Simulation summary

According to PBE, O8 Si3 Sn1 in C2, monoclinic (at 5 GPa) has a volume of 13.0 Å³ per atom.